{"compound": "CuInGa4Se8(103) surface", "space_group": "P-42m", "system": "Se termination above Se and Ga", "method": "r2SCAN+rVV10", "filled surface-state position with respect to the VB maximum [eV]": 0.19, "directionally averaged tensile surface stress [N/m]": 0.3}
{"compound": "β-berlinite (aluminum orthophosphate)", "system": "(10-10)-oriented surface, a half-occupied layer of AlP termination above 2 O", "method": "DFT (r2SCAN)", "filled surface-state position with respect to the VB maximum [eV]": 1.93, "energy separation of unfilled surface states below the conduction-band bottom [eV]": 2.37, "directionally averaged tensile surface stress [N/m]": 2.2}